First-principles data

We ran binary-encounter-Bethe (BEB) theory on Hartree-Fock orbitals with an ωB97M-V threshold on gaseous ZnClI (name: chloroiodozinc) (remark: not checked against measurements) and found that its σ_ion (total, electron impact, 12 eV) is 0.757 Å², its σ_ion (total, electron impact, 15 eV) is 2.63 Å², its σ_ion (total, electron impact, 20 eV) is 5.39 Å², its σ_ion (total, electron impact, 30 eV) is 8.47 Å², its σ_ion (total, electron impact, 50 eV) is 10.6 Å² and its σ_ion (total, electron impact, 70 eV) is 10.7 Å².
When gaseous SbO(OH)2 (name: dihydroxooxoantimony) is calculated with binary-encounter-Bethe (BEB) theory on Hartree-Fock orbitals with an ωB97M-V threshold (remark: not checked against measurements), the σ_ion (total, electron impact, 12 eV) is 0.172 Å², the σ_ion (total, electron impact, 15 eV) is 0.664 Å², the σ_ion (total, electron impact, 20 eV) is 2.20 Å², the σ_ion (total, electron impact, 30 eV) is 4.81 Å², the σ_ion (total, electron impact, 50 eV) is 7.23 Å² and the σ_ion (total, electron impact, 70 eV) is 8.01 Å².
When gaseous HI (name: hydrogen iodide) is calculated with binary-encounter-Bethe (BEB) theory on Hartree-Fock orbitals with an ωB97M-V threshold (remark: not checked against measurements), the σ_ion (total, electron impact, 12 eV) is 0.704 Å², the σ_ion (total, electron impact, 15 eV) is 1.82 Å², the σ_ion (total, electron impact, 20 eV) is 3.42 Å², the σ_ion (total, electron impact, 30 eV) is 5.08 Å², the σ_ion (total, electron impact, 50 eV) is 5.95 Å² and the σ_ion (total, electron impact, 70 eV) is 5.81 Å².
When gaseous NFCl (name: chlorofluoronitrogen) is calculated with binary-encounter-Bethe (BEB) theory on Hartree-Fock orbitals with an ωB97M-V threshold (remark: not checked against measurements), the σ_ion (total, electron impact, 12 eV) is 0.0471 Å², the σ_ion (total, electron impact, 15 eV) is 0.334 Å², the σ_ion (total, electron impact, 20 eV) is 1.22 Å², the σ_ion (total, electron impact, 30 eV) is 2.88 Å², the σ_ion (total, electron impact, 50 eV) is 4.57 Å² and the σ_ion (total, electron impact, 70 eV) is 5.15 Å².